Simulation summary

an O vacancy with added N near the interface of amorphous SiO2 on amorphous InGaZnO4, 0.8 Å into the amorphous InGaZnO4 from interface 1 / r2SCAN meta-GGA (remark: one site in one model; one charge is only metastable; the glass itself may hold the carrier; includes a wider rearrangement of the stack; the same calculation in HSE06 missed its lab check) / trap energy E_T − E_V for the +3/+2 transition, with respect to the a-InGaZnO₄ valence band: 1.60 eV
Cu replacing Ga near the interface of an amorphous Al₂O₃ layer on amorphous InGaZnO₄, z = 1.9 Å into amorphous InGaZnO₄, with z = 0 at interface 1 / HSE06 hybrid DFT (remark: one site in one model; includes a wider rearrangement of the stack; its depth differs with its charge; this method missed its lab check) / trap energy E_T − E_V for the +2/0 transition, with respect to the a-InGaZnO₄ valence band: 1.28 eV